Q: What does r2SCAN give for InCd$_{2}$NaSe$_{3}$S in Cm?
A: The formation energy is -0.89 eV/atom.

Q: What does PET-MAD-S 1.6 (machine-learned potential) give for Ga$_{2}$Mg$_{4}$AsPN$_{8}$ in Pm?
A: The formation energy is -0.83 eV/atom.

Q: What does PET-OMat-S (machine-learned potential) give for CuAuBa in P$\bar{6}$m2?
A: The formation energy is -0.44 eV/atom.

Q: What does LDA give for PdAs$_{2}$ in C2/c?
A: The formation energy is -0.27 eV/atom.

Q: What does HSE06 give for IrLaGe$_{2}$Si in I4mm (remark: doubtful: it includes the strain energy of another functional's geometry)?
A: The formation energy is -0.85 eV/atom.

Q: What does OFR2 give for Zn$_{3}$S$_{2}$Se in Cmc2$_{1}$ (remark: doubtful: it includes the strain energy of another functional's geometry)?
A: The formation energy is -0.85 eV/atom.

Task: estimate the mBEEF result for LaK$_{2}$CsI$_{6}$ in R3.
Answer: formation energy -1.84 eV/atom

Q: What does LDA give for Sn$_{2}$CuBa in R$\bar{3}$m?
A: The formation energy is -0.44 eV/atom.